[the study of adsorption in HSE06+D4 (starting from r2SCAN's structures)] calcium pyrovanadate (Ca2V2O7) (P-1), (001) slab, slab: large: HSE06-D4 adsorption energy of H2O = -0.86 eV